Calculated properties

Crystal, Space group, System, Functional, "Bond distance r_Ta–N (bond with the largest elongation, ε_tensile = 0%) [Å]", "Bond distance r_Ta–N (bond with the largest elongation, ε_tensile = 1%) [Å]", "Bond distance r_Ta–N (bond with the largest elongation, ε_tensile = 2.5%) [Å]", "Bond distance r_Ta–N (bond with the largest elongation, ε_tensile = 5%) [Å]", "Bond distance r_Ta–N (bond with the largest elongation, ε_tensile = 7.5%) [Å]", "Bond distance r_Ta–N (bond with the largest elongation, ε_tensile = 10%) [Å]"
hexagonal TaN (tantalum nitride), #189, "ε structure, uniaxial tensile stress in the [0001] direction", r²SCAN, 2.164, 2.171, 2.182, 2.201, 2.220, 2.240